First-principles data

Q: What does MACE-MPA-0+D3(BJ) (machine-learned potential) give for CuGaI4 (space group P2/m)?
A: The energy of formation is -0.58 eV per atom.